Calculated properties

orthorhombic CdCu<sub>2</sub>SiS<sub>4</sub> in #31 / r2SCAN meta-GGA / ε<sub>∞</sub> (r2SCAN) 6.75
orthorhombic AgGe<sub>2</sub>Te<sub>3</sub> in #71 / r²SCAN+rVV10 / heat of formation 0.0 eV atom⁻¹
CaCdSn in P-62m / rev-vdW-DF2 / net magnetic moment μ 0.0 μ_B/atom
(10-12) Nb<sub>2</sub>CAs MAX phase surface / r2SCAN meta-GGA / electron work function 3.5 eV
chalcopyrite MgSiAs<sub>2</sub> in #122 / Boltzmann equation in r²SCAN / orientation-averaged phonon thermal conductivity at 300 K from r²SCAN Boltzmann transport calculations 21.06 W/mK / lattice contribution to the thermal conductivity along the least conducting axis at 300 K, calculated by solving the BTE with the r²SCAN functional 20.92 W/mK / max/min LTC anisotropy at 300 K (DFT-r2SCAN + BTE) 1.02 / average phonon broadening relative to mode frequency at 300 K from the BTE with the r2SCAN functional 0.53 % / off-diagonal share of the lattice thermal conductivity at 300 K from r2SCAN Boltzmann transport 0.61 %
Y2ReO5 in P4/n / r2SCAN meta-GGA / density 7.27 g cm⁻³ / formation energy ΔE<sub>cp</sub> relative to the most competing phases 3 meV atom⁻¹ / E<sub>coh</sub> 6.83 eV atom⁻¹
(331) cubic ordered AlSb<sub>0.125</sub>As<sub>0.875</sub> surface in #216 / r2SCAN meta-GGA (remark: may be polar) / surface energy per unit area 1.0 J m⁻²
(310) CuAl2-type Fe<sub>2</sub>B surface / r2SCAN meta-GGA / surface energy per unit area 3.0 J m⁻²